First-principles data

According to r2SCAN molecular dynamics, the recoil ejection of HfF from the surface of amorphous HfO2 with 6.7 OH per nm², then modified (OH replaced by F: 0.8 per nm²) (whole HfF group kicked along the outward surface normal, 6 Hf–O bonds to the surface, group's Hf atom 1.67 Å below the topmost atom, 1.19 nm² cell, 0 K) (remark: not checked against measurements; a learned potential made the glass) has an outward kinetic energy left to the HfF(OH)4 once it has escaped (estimated after a recoil of 17.28 eV) of 2.32 eV and an outward kinetic energy left to the HfF(OH)4 once it has escaped (estimated after a recoil of 28.8 eV) of 12.49 eV.